Q: What does r2SCAN meta-GGA give for EuIn₄Pd (Cmcm)?
A: The crystallographic density Dx is 8.30 g cm⁻³, the E_hull (compound itself excluded from the hull) is -10 meV/atom, the cohesive energy of the solid is 3.23 eV/atom and the N(EF) is 0.42 per eV per atom.